HoRhSb [Pnma] / r²SCAN / bulk modulus: 124 GPa
Ta2GaN [P63/mmc] / GGA-PBEsol / bulk modulus: 234 GPa